First-principles data

When Ba16AsO15 (space group Im-3m) is calculated with r2SCAN0, the computed band gap is 2.01 eV.
We ran r2SCAN on Hg<sub>8</sub>Cd<sub>3</sub>WTe<sub>8</sub>S<sub>4</sub> (space group Cm) and found that its bulk modulus is 39 GPa.
When Ag<sub>2</sub>ZnSiS<sub>4</sub> (space group Pc) is calculated with r2SCAN+rVV10, the computed least direct gap is 2.35 eV. Experimentally, it has an optical gap of 3.28 eV.
We ran r2SCAN on a (11-20) slab of Zn<sub>3</sub>BeS<sub>4</sub> (space group R3m) and found that its ionization potential is 6.38 eV.
When Ni<sub>2</sub>BiS (space group Pmma) is calculated with r2SCAN, the net moment is 0.00 μB per atom.
When KGaSb4 (space group Pnma) is calculated with G0W0 from r2SCAN, the computed band gap by G0W0 is 0.91 eV.
We ran r2SCAN on Nb<sub>3</sub>VS<sub>6</sub> (space group P6<sub>3</sub>22) (remark: the magnetic order is undecided) and found that its net moment is 0.00 μB per atom.
When ZnSn(BO<sub>3</sub>)<sub>2</sub> (space group R-3) is calculated with HSE06 (remark: or more), the least vertical distance from the electrons' band to the next, near its edge, in HSE06 is 3 eV.
We ran r2SCAN+rVV10 on the (10-14) surface of GeSb4Se7 (space group P-3m1) and found that its surface energy is 0.35 J/m².
We ran r2SCAN on Bi<sub>31</sub>MnO<sub>32</sub>Se<sub>16</sub> (space group P4mm) and found that its computed band gap is 0.90 eV.
When Ir on Cu's site in Cu2ZnGeTeS3 (space group Cm) is calculated with the study of a defect (r2SCAN, along one configuration coordinate), the width of the defect's emission band at half its height, at 300 K is 0.23 eV and the defect's Huang-Rhys factor is 5.9.
We ran r2SCAN0 on Ba7Sr8CrO16 (space group C2/m) and found that its energy of formation is -2.75 eV per atom.
When ZnTe (space group F-43m) is calculated with the study of doping limits (r2SCAN, against HSE06's band edges), the p-type doping limit above the valence-band top is -0.57 eV and the n-type doping limit below the conduction-band bottom is 0.37 eV.
We ran r2SCAN on a (110) slab of MgGeTeO<sub>6</sub> (space group P4<sub>2</sub>nm) and found that its surface energy is 1.29 J/m².
We ran r2SCAN on Ni12CuGe3 (space group P4/mmm) and found that its mean energy of a set of vacancies is 1.14 eV.
We ran r2SCAN on Sc<sub>7</sub>Hf<sub>16</sub>TiN<sub>16</sub> (space group Fmmm) and found that its volume is 13.9 Å³ per atom.